Calculated properties

revPBE+D3 gives scheelite-type BaWO4 (space group I41/a) (remark: the highest polar mode's) a TO phonon frequency at Γ of 788 1/cm.